Simulation summary

crystal, space group, case, functional, substitution energy [eV]
CsAlTe₂, C2/c, "P atom occupying a Te lattice site, 1 in 24", DFT (r2SCAN), 1.68